First-principles data

1. ZrPd5Ag2 (I4/mmm), neutral Pd-on-Ag antisite, 32-atom cell: GGA-PBEsol electronic density of states near the Fermi level (within about 0.4 eV) 0.377 states/eV per atom